{"formula": "triclinic Sc2V3O8", "sg": "P-1, No. 2", "xc": "r²SCAN+U", "electric field gradient (EFG) V_zz at scandium nuclei [×10²¹ V/m²]": -3.43, "(V_xx − V_yy)/V_zz at the Sc site": 0.26, "size of the Sc NMR quadrupolar coupling C_Q [MHz]": 18.2, "highest Sc NQR frequency [MHz]": 3.88}
{"formula": "MnSnO3", "sg": "R-3c", "xc": "r²SCAN+U", "enthalpy of formation [eV atom⁻¹]": -1.93}